| formula | space group | system | method | remark | result |
|---|---|---|---|---|---|
| gas-phase reaction e + YH → Y⁺ + H + 2e | - | - | B2GP-PLYP-D3(BJ)//ωB97X-D3(BJ) | not checked against measurements; a ground state's spin is unsure | thermodynamic threshold energy at 0 K 8.86 eV |
| gaseous Co(CH3)(CO)2 | - | - | PW6B95-D3(BJ)//ωB97X-D3(BJ) | the singlet is spin-contaminated, so the true gap may be twice this | singlet energy relative to the triplet 40.7 kJ mol⁻¹ |
| a-HfO$_2$ (6.7 OH/nm²) | - | reaction HfI4 → HfI3* + I*, 1.19 nm² cell | r2SCAN+rVV10 | one patch of a glass that a learned potential made | Hf–O separation at the saddle point for the bond that forms 2.03 Å; I–Hf separation at the saddle point for the bond that forms 3.23 Å; d$_{TS}$(Hf–I) of the bond cleaved in the reaction 4.05 Å; lower bound on ν$_{imag}$ of the transition state 36 1/cm |
| reduced-density amorphous InGaZnO$_4$ (ρ = 5.24 g cm⁻³) | - | Ga atom (bonded to 4 O; 3.42 Å from the defect) at interstitial H (charge -1; as H on metal; nearest metals In at 1.8 Å, In at 1.9 Å, Zn at 2.6 Å, Ga at 2.8 Å and In at 3.4 Å) | r2SCAN meta-GGA | not checked against measurements; a learned potential made the glass; usually not the lowest form at this charge; includes a lasting rearrangement of the glass; without the cell's charged background, about 0.2 eV higher per unit of positive charge; with the core hole its sign may differ | Ga 1s binding energy shift in the initial-state approximation, relative to the Ga mean in the pristine film -0.23 eV; initial-state Ga 1s core-level binding energy shift relative to the same atom in the defect-free structure -0.22 eV |
| α-cristobalite SiO$_2$(101) slab with single (Q3) silanols at a coverage of 4.9 nm⁻² | - | O atom (in C6H20HfN3O3Zr; bonded to Zr and Hf) of the adsorbed product of the step Zr-O-H* + Hf(NMe2)4 → Zr-O-Hf(NMe2)3* + HNMe2 (earlier: ZrCl4 binds at O-H and loses Cl as HCl, then H2O replaces the grafted group's Cl with OH, releasing HCl (three times)), coverage 0.61 per nm² | PBEsol ΔSCF on r2SCAN+rVV10 geometries | not checked against measurements; the product may have lower forms | O 1s core-level shift with respect to O bound to 2 H atoms in gaseous H$_2$O -4.21 eV |
| bare Cu(111) | - | reaction RuO4 → RuO3* + O* at a full inhibitor layer of 1,3-dimethylimidazol-2-ylidene (bound by IMe → C5H7N2* + ½ H2; 3.4 per nm²), less one molecule per cell,, 1.48 nm² cell | rev-vdW-DF2//r2SCAN+rVV10 | not checked against measurements; the inhibitors move aside, over an unknown barrier | apparent activation energy relative to the separated reactants -2.35 eV; E$_a$ from the adsorbed state 0.63 eV; increase in TS energy caused by the inhibitor, relative to the uninhibited surface, each at its best site -0.56 eV; reaction energy from the separated reactants to the adsorbed products -2.56 eV |
| bare ruthenium(0001) | - | bis(ethylcyclopentadienyl)ruthenium adsorbed on a full inhibitor layer of pentanenitrile (bound by BuCN → C5H8N* + ½ H2; 2.5 per nm²), less one molecule per cell,, 1.57 nm² cell | optB88-vdW//r2SCAN+rVV10 | not checked against measurements | E$_{ads}$ of the molecule (negative = bound) -1.06 eV |
| amorphous indium gallium zinc oxide with an atomic ratio of In:Ga:Zn = 3:1:1 | - | O atom (of a hydroxyl; neighbours In at 2.13 Å (which has 6 O), In at 2.35 Å (6 O), In at 2.63 Å (6 O); H at 0.991 Å; 0.99 Å from the defect) at an O vacancy holding two H (charge +2; as one H on metal and a hydroxyl; the missing O was bonded to 3 In; nearest metals In at 1.8 Å, In at 2.5 Å, In at 2.7 Å, Zn at 3.3 Å and In at 3.5 Å) | LAK on r2SCAN geometries | such values missed their lab check; a learned potential made the glass; the sign means little, as η is near 1 | C_Q (e²qQ/h) of ¹⁷O -4.93 MHz; η$_Q$ 0.85 |
| surface reaction SiI$_3$CH$_3$(ad) → CH$_3$(ad) + SiI$_3$(ad) on Si-terminated TiSi$_2$(021) (C49 phase, axis order a < c < b) | - | - | r2SCAN+rVV10//rev-vdW-DF2 | not checked against measurements; the surface itself rearranges; an adsorbate has partly split | ΔE$_r$ (each adsorbed species calculated separately) -1.07 eV |
| two-atom system of uncharged Ti and Cr in free space | - | lowest electronic state found, relative to the separate atoms | scalar-relativistic CCSD(T) | not checked against measurements; less sure, as one determinant describes the pair poorly | interatomic potential at 1.4 Å 3.858 eV; interatomic potential at 1.5 Å 1.739 eV; interatomic potential at 1.6 Å 0.261 eV |
| [Y(C$_3$H$_2$O$_4$)(H$_2$O)$_5$]⁺ dissolved in water | - | capped trigonal prismatic, singlet, ligand bound by 2 carboxyl O; ligand, in any protonation state: malonate | B3LYP-D4/C-PCM with no outer waters | - | highest normal-mode frequency (harmonic) 3836 1/cm |
| amorphous indium gallium zinc oxide with an atomic ratio of In:Ga:Zn = 5:1:3 | - | Zn atom (bonded to 5 O; 2.62 Å from the defect) at interstitial H (charge -1; as a hydroxyl; nearest metals Zn at 2.3 Å, Zn at 2.6 Å, Zn at 2.6 Å, In at 2.7 Å and Ga at 3.0 Å) | LAK on r2SCAN geometries | such values missed their lab check; a learned potential made the glass; it may ionize in a larger cell; metals trap two of the electrons, and in HSE06 such forms are almost never as stable as charge +1 | ⁶⁷Zn quadrupole coupling constant (C_Q) 16.2 MHz |
| near-interface C dangling bond with three Si back-bonds at SiO$_2$ on both polar faces of 4H-SiC, in model 4 | - | 0.8 Å into the 4H-SiC from interface 2, the C face, (000-1), of 4H-SiC against SiO2, total charge 0, reaction: C• + H2 → C-H + H | LC-ωPBE | one path at one site in one model; the same calculation in HSE06 missed its lab check | energy of the initial state with respect to the neutral dangling bond plus free H$_2$ 0.25 eV; E$_{TS}$ relative to neutral DB + H$_2$(g) 0.72 eV; relative energy of the final state (zero: separated neutral dangling bond and H$_2$ gas molecule) 0.19 eV; reaction energy from isolated reactants to isolated products 0.01 eV |
| wurtzite GaN | - | Li substituting for Ga, in its lowest form at each charge | HSE06 hybrid DFT | not checked against measurements | relaxation volume of the defect with charge -2, electron chemical potential at the VBM 1.7 Å^3; relaxation volume of the defect with charge -2, electron chemical potential at the CBM -10.5 Å^3; strain derivative of the defect formation energy, dE_f/dε, for biaxial tension in the (001) plane, q = -2, E$_F$ at the VBM 3 meV/%; slope of defect formation energy vs. tensile strain, uniaxial stress along [100], charge -2, Fermi level at the valence band edge 1 meV/% |
| the aqueous cleavage of the Sn-O bond of Sn(OH)3-OSn(OH)3 (a cluster model of SnO2) by NH2OH (by its O) | - | 3 further explicit waters, etchant at 1 mol/L, a path on which the metal first binds the new group | ωB97M-V/SMD//B3LYP-D4 | this method missed its lab check; the change with temperature is unreliable; the metal has fewer neighbors than in many solids, so may react far more easily than its film; the metal may hold too few waters; ωB97M-V's barriers on metals are below measured ones; forms with a further bridge, which can be much lower, were left out | ΔG‡ at 80 °C (maximum rise in G from the reactants or any prior minimum) 54.1 kJ mol⁻¹; common logarithm of the transition-state theory (TST) rate per bond per second in 1 molar etchant at 80 °C 4.9 |
| regular Al-O bond near the interface of Al2O3 on As-terminated In0.5Ga0.5As(001) | - | 1.0 Å into the amorphous Al2O3 from interface 1, the upper As-terminated (001) face of In0.5Ga0.5As against Al2O3, total charge 0, reaction: Al-O + H2O → Al-OH + H-O | r2SCAN + harmonic transition-state theory | one path at one site in one model; the bonds that change differ from those named; only H's modes are counted; no tunnelling; not checked against measurements | reverse H/D kinetic isotope effect at 125 °C 3.3; reverse H/D kinetic isotope effect at 400 °C 2.2 |
| rock salt MgO | - | H–vacancy defect pair (H$_\text{i}$–Vac$_\text{Mg}$), in its lowest form at each charge | DD-r2SCAN | the supercell may bias an open shell's anisotropy; not checked against measurements | minimum principal component of the elastic dipole tensor for q = 0 (positive = expansive) -1.3 eV; second-largest principal component of the elastic dipole tensor for charge state 0 (positive if the defect expands the lattice) 4.3 eV; highest principal component of the elastic dipole tensor, P$_{max}$ (charge state 0, positive for expansion of the host) 4.3 eV |
| gaseous tetrakis(ethylmethylamido)zirconium (Zr(NEtMe)4) | - | C atom (bonded to 3 H and C; one of 4 alike), isolated molecule | r2SCAN+rVV10 | - | carbon–hydrogen bond length 1.09 Å; d(C–C) 1.52 Å |
| two-atom system of uncharged He and Te in free space | - | lowest electronic state found, relative to the separate atoms | scalar-relativistic r2SCAN | not checked against measurements | interatomic potential at 0.8 Å 57.92 eV; interatomic potential at 0.9 Å 36.07 eV; interatomic potential at 1 Å 22.59 eV; interatomic potential at 1.1 Å 14.31 eV; interatomic potential at 1.2 Å 9.249 eV; interatomic potential at 1.3 Å 6.157 eV |
| the aqueous cleavage of the Ga-Sb bond of GaCl2(H2O)-SbH2 (a cluster model of GaSb) by OH⁻ | - | 3 further explicit waters, etchant at 1 mol/L, hydrolysis | LC-ωPBE-D3(BJ)/SMD//B3LYP-D4 | this method missed its lab check; the change with temperature is unreliable; the metal has fewer neighbors than in many solids, so may react far more easily than its film; the metal may hold too few waters; ωB97M-V's barriers on metals are below measured ones | common logarithm of the transition-state theory (TST) rate per bond per second in 1 molar etchant at 80 °C -11.7 |
| tetragonal InCu$_2$Y$_2$ | P4/mbm | r2SCAN structure | r2SCAN meta-GGA | - | ⟨v$_F$⟩ 4.26 ×10⁵ m/s |
| Ir(111), with a quarter layer of O in fcc hollows (2×2) | - | F atom (bonded to C) of intact adsorbed CF, coverage 0.98 per nm² | PBEsol ΔSCF on r2SCAN+rVV10 geometries | not checked against measurements; at best metastable, as a reacted form is lower; a bond of the surface opens | ΔBE(F 1s) vs. F bonded to H in HF(g) (adsorbate-free surface work function Φ added) -2.49 eV |
| gaseous FeI(CO)2 | - | name: dicarbonyliodoiron | ωB97M-V//ωB97X-D3(BJ) | - | ground-state multiplicity 4 |
| reaction Ta((CH3)3CN)(N(CH3)2)3* → Ta((CH3)3CN)(CH3NCH2)(N(CH3)2)2* + H* on Al-terminated Al3Ta(110) | - | - | optB88-vdW//rev-vdW-DF2 | the same calculation in rev-vdW-DF2 missed its lab check; the barrier may be too low, as DFT didn't follow the whole path | E$_a$ from the adsorbed reactant 1.22 eV; transition-state energy relative to the gas-phase reactant -1.48 eV |